Cd₂GeP₄ [#62] | r2SCAN | NN P–P separation: 2.21 Å | Ge–P nearest-neighbor distance: 2.31 Å | Cd–P nearest-neighbor distance: 2.60 Å